Computed values

ωB97X-D3(BJ) predicts that gaseous Co(CO)(NO)(CNMe)⁻ (doublet, anion of: carbonyl(methyl isocyanide)(nitrosyl)cobalt) has a shortest Co-C distance (center to ligand) of 1.763 Å, a longest Co-C distance (center to ligand) of 1.805 Å, a Co-N distance (center to ligand) of 1.719 Å, a C-Co-C angle of 102 degrees, a smallest C-Co-N angle of 127 degrees and a largest C-Co-N angle of 132 degrees. ωB97X-D3(BJ) predicts that gaseous Co(CO)2(NO)(N2)⁻ (doublet, in loosely held pieces, anion of: dicarbonyl(dinitrogen)(nitrosyl)cobalt) has a shortest Co-C distance of 1.755 Å and a shortest Co-N distance of 1.709 Å.